Calculated properties

As3N5 (space group No. 44), +1.2% biaxial strain parallel to (100) by r²SCAN → largest As–ligand distance in the first coordination shell 1.886 Å, out-of-plane strain ε⊥ for the (100) orientation -0.083 %
As3Ga4P (space group No. 6), under 0.5 GPa by GGA-PBEsol → largest As–ligand distance in the first coordination shell 2.455 Å, volume change -0.673 %
ruthenarsenite (AsRu), under uniaxial strain of -3% in the [001] direction by r²SCAN → largest As–ligand distance in the first coordination shell 2.583 Å, ⟨ε⊥⟩ 1.613 %
AsIn4P2Sb (space group No. 6), under uniaxial strain of +0.75% in the [001] direction by r²SCAN → largest As–ligand distance in the first coordination shell 2.707 Å, ⟨ε⊥⟩ -0.205 %
Al5As6Ga (space group No. 25), under uniaxial strain of +2% in the [010] direction by GGA-PBEsol → largest As–ligand distance in the first coordination shell 2.477 Å, ⟨ε⊥⟩ -0.517 %
As2In5P3 (space group No. 8), under uniaxial strain of +1.2% in the [010] direction by r²SCAN → largest As–ligand distance in the first coordination shell 2.641 Å, ⟨ε⊥⟩ -0.331 %
arsenopyrite AsFeS, -2.25% biaxial strain parallel to (001) by GGA-PBEsol → largest As–ligand distance in the first coordination shell 2.374 Å, out-of-plane strain ε⊥ for the (001) orientation 0.917 %
Al3As2Sb (space group No. 44), under uniaxial strain of -1% in the [010] direction by GGA-PBEsol → largest As–ligand distance in the first coordination shell 2.486 Å, ⟨ε⊥⟩ 0.259 %